First-principles data

r2SCAN+rVV10 run on Si(100)-(2×1), with one H on each dimer atom, reaction SiH2I2 → SiH2I* + I* (opening one of the surface's Si-Si bonds), 1.18 nm² cell finished: length of the new Si-Si bond in the product = 2.36 Å, product-state length of the newly formed I–Si bond = 2.48 Å